HISS gives a substitutional tungsten impurity at the molybdenum site in Mo2Ru3Ni [P-6m2, no. 187] (dopant: W, 25%) (remark: doubtful) a cell spin magnetic moment of 2.357 μB and a max. atomic spin moment ms of 0.975 μB.
r2SCAN+D3(BJ) predicts that a substitutional gallium impurity at the mercury site (site 1 of 2) in Hg3ZrSe2Cl6 [P2_1/c, no. 14] (dopant: Ga, 16.7%) has a cell spin magnetic moment of 1 μB and a max. atomic spin moment ms of 0.261 μB.
r2SCAN+rVV10 gives the neutral tantalum vacancy in TaAgS2 [P6_3/mmc, no. 194] (32 atoms per supercell) (remark: doubtful: the moment doesn't fit the electron count, so bands are partly filled on this k-mesh) a cell spin magnetic moment of 0.584 μB and a max. atomic spin moment ms of 0.052 μB.
MS-B86bl gives a substitutional yttrium impurity at the hafnium site in HfNb3O6 [R-3, no. 148] (1-in-4 replacement) (remark: doubtful: the moment doesn't fit the electron count, so bands are partly filled on this k-mesh) a cell spin magnetic moment of 0.768 μB and a max. atomic spin moment ms of 0.085 μB.